According to DFT-PBEsol, rhombohedral ordered Ba0.25Sr0.75F2 (R-3m) ((0001)-plane biaxial strain: +1%, cell clamped out of plane) has a calculated band gap of 6.61 eV.
At the DFT (LDA) level, a sheet of Sc2Se2Te (biaxial in-plane strain ε = +3.6%) shows a hole mass (harmonic mean over directions) of 0.188 m_e.
At the revPBE level, Ga3PAs2 (P3m1) (P3m1 order with 17% unlike pairs) shows a calculated smallest direct gap of 0.394 eV.
At the PBE+D3(BJ) level, hexagonal SbVS4 (P63/mmc) (with the lattice vectors of SbVSe4) shows a mean distance to the nearest neighbour of 2.551 Å and a mean distance from the S site to its 3 nearest neighbours of 2.551 Å.
At the Stillinger-Weber (force field) level, tetragonal ordered Cd0.5Zn0.5Te (P-4m2) (ε_[001] = -0.8%, uniaxial) shows a volume of 31.0 Å³ per atom.
At the DFT-PBEsol level, Ru4GeSi3 (R3) (-2% biaxial strain in the (0001) plane) (remark: doubtful: the gap is so narrow that the bands may be crossed or inverted) shows a calculated smallest direct gap of 0.202 eV.
According to PBE0@PBE, orthorhombic rubidium hydroxide (RbOH) (Cmcm) (+2% (001) biaxial strain) has a calculated band gap of 5.24 eV.
According to DFT-PBEsol, LaGa2 (P6/mmm) (remark: without LO-TO splitting) has a highest zone-center phonon of 247 cm⁻¹.